{"formula": "YScIn2N4", "sg": "R3m", "case": "-2% uniaxial strain along [0001]", "xc": "LDA", "calculated smallest direct gap [eV]": 1.438}
{"formula": "GeK2MgTe4", "sg": "#121", "xc": "HSE06", "calculated smallest direct gap [eV]": 1.521}
{"formula": "AgLu2Sc3Se8", "sg": "#160", "xc": "DD-RSH-CAM+SOC", "calculated smallest direct gap [eV]": 2.583}
{"formula": "Li3SeF", "sg": "Pm-3m", "xc": "HSE06", "calculated smallest direct gap [eV]": 5.149}